Calculated properties

orthorhombic LiMgN (Pnma, no. 62) by PBE+D3(BJ) => mean atomic volume 10.3 A^3/atom
PtCu2 (P-3m1) by DFT (PBEsol) => mean atomic volume 12.8 A^3/atom
cubic Y2Mn2Se7 (Fd-3m, no. 227) by DFT (PBEsol) (remark: not the ground state) => mean atomic volume 22.6 A^3/atom
wurtzite AlP (P63mc) by PBE+D4 => calculated energy gap 2.07 eV; vs experiment: AlP (F-43m): band gap 2.52 eV (0 K, indirect)